Calculated properties

According to rVV10, CHN$_{5}$Te$_{3}$ in No. 9 has a bulk elastic modulus of 24 GPa.